Computed values

amorphous InGaZnO₄ cooled from the melt at 3 K/ps, O atom (neighbours Ga at 1.99 Å (which has 5 O), Ga at 2.15 Å (6 O), In at 2.22 Å (6 O), In at 2.28 Å (5 O); 2.72 Å from the defect) at an O vacancy (charge +1; the missing O was bonded to 3 In and 1 Zn; nearest metals In at 2.1 Å, Zn at 2.2 Å, In at 2.6 Å, In at 3.1 Å and In at 3.3 Å); LAK on r²SCAN geometries (remark: a learned potential made the glass; it may ionize in a larger cell; this form is never the stable one in HSE06); net s spin on the atom (in its PAW sphere): 0.006 electrons; net p spin on the atom (in its PAW sphere): 0.030 electrons